Computed values

r2SCAN gives MnFeNi2Pt4 (I4/mmm) a density of states within about 0.4 eV of the Fermi energy of 0.552 states/eV per atom, a spin polarisation in the vicinity of the Fermi level of -30.39 % and a largest single-site spin moment (m_max) of 3.923 μB. PBEsol gives HfV3Si4Ge4 (C222) a density of states within about 0.4 eV of the Fermi energy of 0.474 states/eV per atom and a mixing enthalpy with respect to F222 VSiGe and F222 HfSiGe of 34.88 meV/atom. LDA predicts that the Ge_As defect (site 7 of 7) in SbAs7 (Pm) (1/28 substitution) has a density of states within about 0.4 eV of the Fermi energy of 0.171 states/eV per atom. TPSS predicts that the Al_Ir defect in iridium oxide (P42/mnm) (1/8 substitution) has a density of states within about 0.4 eV of the Fermi energy of 0.451 states/eV per atom. r2SCAN gives the Si_Pt^× defect in HfPtSi2 (hafnium platinum silicide) (Pmc21) (supercell of 32 atoms) a density of states within about 0.4 eV of the Fermi energy of 0.447 states/eV per atom. PBE+D3(BJ) predicts that NbWS3Se (C2/m) (remark: doubtful) has a density of states within about 0.4 eV of the Fermi energy of 0.464 states/eV per atom. PBE+D3(BJ) gives the Cl_Se defect (next to 3 Nb) in NbWS2Se2 (P3m1) (12.5% Cl doping) a density of states within about 0.4 eV of the Fermi energy of 0.296 states/eV per atom. PBEsol gives Sn substituting for Cr in Ti2CrN3 (P-3m1) (1 in 4) a density of states within about 0.4 eV of the Fermi energy of 0.401 states/eV per atom, a spin polarisation in the vicinity of the Fermi level of 2.98 %, a net spin magnetisation per cell of 7.209 μB and a largest single-site spin moment (m_max) of 2.371 μB. LDA predicts that the Mo_Nb defect in HfNbW2C3 (hafnium niobium tungsten carbide) (R3m) (1/4 substitution) has a density of states within about 0.4 eV of the Fermi energy of 0.340 states/eV per atom. PBE+D3(BJ) predicts that NbMoSe4 (Pmma) (remark: doubtful) has a density of states within about 0.4 eV of the Fermi energy of 0.494 states/eV per atom. LDA predicts that CoRhAg2Cu4 intermetallic (P4/nmm) has a density of states within about 0.4 eV of the Fermi energy of 0.885 states/eV per atom, a spin polarisation in the vicinity of the Fermi level of -49.11 % and a largest single-site spin moment (m_max) of 1.419 μB. SCAN predicts that Hf5N5S2 (C2/m) has a density of states within about 0.4 eV of the Fermi energy of 0.086 states/eV per atom. PBEsol gives the Ag_Cu defect in AlCu intermetallic (R-3m) (1/16 substitution) a density of states within about 0.4 eV of the Fermi energy of 0.317 states/eV per atom. GFN1-xTB (tight binding) gives Si5C3SnGe (Cm) a density of states within about 0.4 eV of the Fermi energy of 0.175 states/eV per atom, a Hill-averaged shear modulus GH of 52.14 GPa, a Hill Young's modulus EH of 135.4 GPa, a max. Γ phonon freq. (computed cell) of 878.5 cm^-1, a Poisson's ratio (Hill) of 0.298 and an aggregate compressional wave velocity VP of 6.795 km s⁻¹. r2SCAN gives Y2AlSnSi2 (yttrium aluminum tin silicide) (P-1) a density of states within about 0.4 eV of the Fermi energy of 0.361 states/eV per atom. PW91 predicts that the Mo_Zr defect in ZrTi2N3 (zirconium titanium nitride) (P-3m1) (1/4 substitution) has a density of states within about 0.4 eV of the Fermi energy of 0.402 states/eV per atom.